{"formula": "MoO₂F₂* + Zn* → MoO₂F* + ZnF* over Mo(110) at an Zn precoverage of 14.3 per nm²", "case": "surface cell area 1.12 nm²", "xc": "r2SCAN+rVV10//rev-vdW-DF2", "remark": "the same calculation in rev-vdW-DF2 missed its lab check on clean surfaces' barriers; the clean surface's value is doubtful; the barrier may be too low, as DFT didn't follow the whole path; only an estimate, as no saddle converged", "change in apparent activation energy relative to the clean surface, both measured from the gas phase [eV]": 2.97}
{"formula": "splitting of surface-bound HCOOH into surface-bound HCOO and one H adatom on Ru(101̄5) with C6H5C2H5 preadsorbed at an areal density of 1.8 nm⁻²", "case": "1.69 nm² cell, PhEt: ethylbenzene", "xc": "optB88-vdW//rev-vdW-DF2", "remark": "the same calculation in rev-vdW-DF2 missed its lab check on clean surfaces' barriers; the clean surface's cell may differ in width", "change in apparent activation energy relative to the clean surface, both measured from the gas phase [eV]": 0.17}